First-principles data

gaseous WO(NH2), name: amidooxotungsten by r²SCAN-D4//ωB97X-D3(BJ) (remark: the doublet is spin-contaminated, so the true gap may differ much) → electronic energy difference E(doublet) − E(quartet) 0.22 eV